First-principles data

ScHI2 in R3m, #160 | r2SCAN+D3(BJ) | volume 23.7 Å³/atom
Co3PdPt2 in Amm2, #38, ferromagnetic | DFT-PBEsol | volume 12.9 Å³/atom
SnZrO3 in Amm2, #38, (010) biaxial strain, ε = +0.5% | DFT-r2SCAN | volume 14.6 Å³/atom
Pb6Si3C in R3m | DFT-PBEsol | volume 29.4 Å³/atom
ordered K0.6Na0.4Br in I4/mmm, #139 | MACE-MPA-0 (machine-learned potential) | volume 34.1 Å³/atom
C11b Cr2Al in I4/mmm, +0.5% uniaxial strain along [001] | PET-OMat-S (machine-learned potential) | volume 12.9 Å³/atom
IrGe4 in P3121, -1.5% biaxial strain in the (0001) plane | PET-OMat-S (machine-learned potential) | volume 17.6 Å³/atom
KAuCdS2 in P2/c, #13 | PET-OMat-S+D3(BJ) (machine-learned potential) | volume 25.3 Å³/atom
Sn5S6 in R-3m | rev-vdW-DF2 | volume 24.0 Å³/atom
TiWSi4 in P4/nmm, #129 | DFT-r2SCAN | volume 13.7 Å³/atom
CsPbIBr2 in Cmc2_1, #36 | AM05 | volume 41.8 Å³/atom
Ga4N3P in R3m, #160, at 8 GPa | GFN1-xTB (tight binding) | volume 14.3 Å³/atom